DFT results

Within r²SCAN, an O atom (neighbours Zn at 1.91 Å (which has 3 O), Zn at 1.98 Å (4 O), Zn at 1.98 Å (4 O), Zn at 2.07 Å (4 O); 3.52 Å from the defect) at an O vacancy (charge +1; the missing O was bonded to 1 In and 2 Zn; nearest metals Zn at 1.9 Å, Zn at 1.9 Å, In at 2.3 Å, Zn at 2.8 Å and Zn at 3.1 Å) in amorphous indium gallium zinc oxide with an atomic ratio of In:Ga:Zn = 5:1:6 (remark: not checked against measurements; a learned potential made the glass; it may ionize in a larger cell; this form is never the stable one in HSE06) is found to have an isotropic ¹⁷O hyperfine coupling of -26.9 MHz, a principal ¹⁷O hyperfine value (smallest in size) of -20.6 MHz, a principal ¹⁷O hyperfine value (middle in size) of -20.8 MHz and a principal ¹⁷O hyperfine value (largest in size) of -39.2 MHz.
the elementary step *BO → *B + *O on Mo(321) was studied in rev-vdW-DF2 (remark: not checked against measurements), where its reaction energy (each species adsorbed separately) equals 0.05 eV.
Within HSE06 ΔSCF on r2SCAN geometries, a vacancy of N next to interstitial H in β-Si3N4 in P63/m (charge -2, on the N site with 3 Si at 1.73 to 1.74 Å, atom: N with 3 Si at 1.69 to 1.95 Å, 2.5 Å from the defect) (remark: such values missed their lab check) is found to have a core-level N 1s binding-energy shift (relative to the same site in the perfect crystal) of -2.12 eV and a core-level N 1s binding-energy shift (relative to the mean over N's sites in the perfect crystal) of -2.02 eV.
O-vacancy defect near the interface of an amorphous SiO$_{2}$ film on amorphous InGaZnO$_{4}$ (layer: amorphous SiO$_{2}$, distance from interface 2: 1.5 Å, bonded atoms: 2 Si) was studied in HSE06 (remark: one site in one model; one charge is only metastable; includes a wider rearrangement of the stack; not converged with the cell's size; this method missed its lab check), where its transition level above valence band of amorphous InGaZnO4 (+2/+1) equals 4.86 eV, its transition level below conduction band of amorphous InGaZnO4 (+2/+1) equals -2.24 eV, its transition level above valence band of amorphous SiO2 (+2/+1) equals 5.92 eV and its transition level below conduction band of amorphous SiO2 (+2/+1) equals 1.55 eV.
the gas-phase reaction Si(NMe2)3(OSiH3) → Si(NMe2)3 + OSiH3 was studied in a collision-limit estimate on ωB97M(2)//PBE0-D3(BJ) (remark: not checked against measurements), where its log10 of an upper bound on the high-pressure rate constant in s⁻¹ (200 °C) equals -45.3, its log10 of an upper bound on the high-pressure rate constant in s⁻¹ (300 °C) equals -33.9 and its log10 of an upper bound on the high-pressure rate constant in s⁻¹ (400 °C) equals -26.0.
Within DD-PBE0 + transition-state theory with r2SCAN prefactors, H interstitial in amorphous In-Zn-O (In:Zn = 1:2) (averaged across samples) (remark: a learned potential made the glass; the activation energy is too high, to judge by measurements) is found to have an activation energy of the defect's diffusivity (charge +1, 100 to 400 °C) of 1.26 eV.
Within PBEsol (partly with r2SCAN force constants) + T-matrix and Boltzmann transport, an As dopant on an O site in beta-gallia (threefold-coordinated O site with two tetrahedral Ga neighbors, -1 charge state, As displaced off-site, free-carrier scattering neglected, defect concentration 1×10²⁰ cm⁻³) (remark: the same calculation in r2SCAN missed its lab check on dopants that give free carriers; the defect's scattering is probably a little low; the longest shear waves are probably too slow) is found to have a mean phonon-defect scattering rate from the force-constant change alone (1 THz) of 1.2 ns⁻¹.
Within harmonic transition-state theory on r2SCAN+rVV10//rev-vdW-DF2, the formation of cyclo[CCH$_{2}$CHCHCHCH$_{2}$CH$_{2}$CH]* and H* from cyclo[CCH$_{2}$CH$_{2}$CHCHCH$_{2}$CH$_{2}$CH]* on the Si termination of IrSi(011) (lattice constants b < a < c) (remark: the same calculation in rev-vdW-DF2 missed its lab check on barriers) is found to have a log10 of the forward rate constant in s⁻¹ (200 °C) of 9.1, a log10 of the forward rate constant in s⁻¹ (300 °C) of 10.0, a log10 of the forward rate constant in s⁻¹ (400 °C) of 10.6 and a log10 of the backward rate constant in s⁻¹ (300 °C, per site at unit coverages) of 9.0.
Within r2SCAN+rVV10//rev-vdW-DF2, IrCl3 adsorbed on Ir(111) (remark: the same calculation in rev-vdW-DF2 missed its lab check on binding energies) is found to have a harmonic free energy of adsorption at 10 Pa (200 °C) of -3.51 eV, a harmonic free energy of adsorption at 10 Pa (300 °C) of -3.21 eV and a harmonic free energy of adsorption at 10 Pa (400 °C) of -2.92 eV.
the reaction SF$_{5}$Cl(g) → SF$_{4}$Cl(g) + F(g) was studied in ωB97M-V//ωB97X-D3(BJ) (remark: not checked against measurements), where its bond dissociation energy at 0 K equals 3.93 eV.
Within LDA, perovskite CaTiO3 with 1 Mg for Ti and 1 O vacancy in 8 formula units (lowest arrangement found, stress-free, space group P1, pseudocubic axes a ≤ b ≤ c, single domain at 0 K and fixed strain) (remark: the same calculation in r2SCAN+rVV10 missed its lab check; the cell is polar, so this may be a frozen ferroelectric's response; r2SCAN+rVV10 overestimates undoped CaTiO3's permittivity) is found to have a permittivity between fields of ±1 MV/cm (along b) of 90.4, a polarization induced by 1 MV/cm (along b, in the stiffer sense) of 7.05 μC/cm², an energy density stored at 1 MV/cm (along b, in the stiffer sense) of 3.17 J/cm³, a polarization induced by 1 MV/cm (along b, in the softer sense) of 8.78 μC/cm² and an energy density stored at 1 MV/cm (along b, in the softer sense) of 3.96 J/cm³.
an isolated HfO$_{2}$(011) slab of 5 cation layers cleaved from the bulk polar orthorhombic Pmn21 phase (indexed on a 3.4 × 5.1 × 3.8 Å cell, 1×2 cell, with 1 × (O²⁻ added on the positive face and O²⁻ taken off on the negative face) per 87 Å² cell) was studied in r2SCAN on r2SCAN+rVV10 geometries (remark: not checked against measurements; includes the effect of the field from its faces' net charge; it may have no barrier to the lower form; rough, as the bare film leaves this phase; only metastable), where its energy change from the bare film (per pair of charges put on the faces, negative if favorable) equals 4.419 eV.
the gas-phase dissociation InMe(tBu) → In(tBu) + CH3 was studied in B2GP-PLYP-D3(BJ)//ωB97X-D3(BJ) (remark: not checked against measurements), where its bond dissociation energy at 0 K equals 1.07 eV.
Within LAK on r2SCAN geometries, germanium (space group Fd-3m) substitutionally doped with indium to 6.8×10²⁰ atoms/cm³ (1.56 atomic percent) (neutral dopants arranged periodically, fixed undoped r2SCAN cell, without spin-orbit interaction, E$_{c}$ evaluated at L) (remark: the same calculation in HSE06 missed its lab check) is found to have a computed change in the band gap on doping (between the host-like band edges) of -0.085 eV.
Within ωB97M-V//ωB97X-D3(BJ), the gas-phase dissociation OsO3F2⁻ → OsO2F2⁻ + O (remark: not checked against measurements; far from the other functionals) is found to have a dissociation energy at 0 K of 4.18 eV.
Within rev-vdW-DF2//r2SCAN+rVV10, the reaction Mo(CO)6 → Mo(CO)5* + CO at a full inhibitor layer of butanoic acid (bound by nPrCOOH + OH* → C4H7O2* + H2O; 4.5 per nm²), less one molecule per cell, on a-Al$_{2}$O$_{3}$ with a surface OH coverage of 7.2 per nm² (1.11 nm² periodic slab model) (remark: not checked against measurements; one patch of a glass that a learned potential made; the reference layer relaxed to a lower form; the slab has a lower form) is found to have a reaction energy (from the separated reactants to the adsorbed products) of 1.24 eV and a reaction energy (from the separated reactants to the separated products) of 1.26 eV.
Within LAK on r2SCAN geometries, an O atom (bonded to 1 In, 1 Ga and 1 Zn; 3.46 Å from the defect) at interstitial H (charge +1; as a hydroxyl; nearest metals Ga at 2.4 Å, Ga at 2.5 Å, In at 2.5 Å, In at 2.6 Å and Zn at 3.3 Å) in a-InGaZnO$_{4}$ (remark: such values missed their lab check; a learned potential made the glass) is found to have a quadrupole coupling C_Q of ¹⁷O of 5.56 MHz.
Within scalar-relativistic r2SCAN, an isolated He⁰–Sr⁰ atom pair (Sr → He (at rest), vs. E$_{lab}$, classical scattering on the repulsive part of V(r), lowest state found) (remark: not checked against measurements) is found to have a nuclear stopping cross section (at 2289 eV) of 326 eV Å², a nuclear stopping cross section (at 6867 eV) of 465 eV Å², a nuclear stopping cross section (at 22891 eV) of 571 eV Å² and a nuclear stopping cross section (at 68672 eV) of 589 eV Å².
Within r2SCAN-D4//ωB97X-D3(BJ), the silylation channel of the gas-phase TiF$_{4}$ + SiH$_{2}$Cl$_{2}$ reaction leading to Ti(SiHCl$_{2}$)F$_{3}$ + HF (remark: not checked against measurements; the saddle lies below the separated products) is found to have an activation enthalpy at 298 K (from separated reactants, singlet path) of 197.6 kJ/mol.
Within harmonic transition-state theory on rev-vdW-DF2, the reaction Cu(CH3N(CH3)CH2C(CH3)O)* → Cu* + CH3N(CH3)CH2C(CH3)O* on Al-terminated θ-CuAl2(001) (remark: this method missed its lab check on barriers; the surface itself rearranges; the saddle has no imaginary mode on a rigid slab) is found to have a log10 of the backward rate constant in s⁻¹ (300 °C, per site at unit coverages) of 6.9.
the aqueous cleavage of the Si-O bond of Si(OSiH3)(CH3)2-OSiH3 (a cluster model of a low-k organosilicate) by F⁻ (3 further explicit waters, etchant at 1 mol/L, direct path with no adduct) was studied in B3LYP-D4/C-PCM (remark: this method missed its lab check; a lower path may exist), where its Gibbs energy rise at 25 °C (between the two points that set ωB97M-V's barrier) equals 132.8 kJ/mol.
Within rev-vdW-DF2, an ordered monolayer of the phosphonic acid C4H11O3P (R-PO(OH)2 → RPO3H* + ½ H2, R = butyl) on adsorbate-free Cu(100) surface (molecular coverage 3.94 nm⁻², 1 per periodic cell) is found to have a number of gauche bonds in the tails of 0 per cell, a mean number of bonds to the surface of 3 per molecule and a mean bond length from the molecule's O to the surface's Cu of 2.11 Å.
An ordered alloy with sulfur at a site fraction x = 1/8 on the phosphorus sublattice of indium(III) phosphide in F$\bar{4}$3m, No. 216 (In$_{8}$P$_{7}$S (F$\bar{4}$3m), uncharged cell, pure shear stress on (111) along [11$\bar{2}$], other stresses zero) was studied in RPBE, where its true shear stress (at 42% shear strain) equals 3.09 GPa, its true shear stress (at 45.5% shear strain) equals 3.07 GPa, its true shear stress (at 47.2% shear strain) equals 3.06 GPa and its true shear stress (at 49% shear strain) equals 2.90 GPa.
Within PBEsol, cleavage fracture on a (0001) plane decorated with Te_Co substitutional defects in cobalt metal in P6$_{3}$/mmc, No. 194 (Te coverage 4.78 atoms nm⁻² or 1 per 4 primitive 1×1 cells, no net cell charge, cleavage through a 1.98 Å interlayer gap) is found to have a traction (at a rigid opening of 0.25 Å) of 22.8 GPa, a traction (at a rigid opening of 0.45 Å) of 27.3 GPa, a traction (at a rigid opening of 0.49 Å) of 27.4 GPa, a traction (at a rigid opening of 0.65 Å) of 26.3 GPa, a traction (at a rigid opening of 0.9 Å) of 21.9 GPa and a traction (at a rigid opening of 1.4 Å) of 12.7 GPa.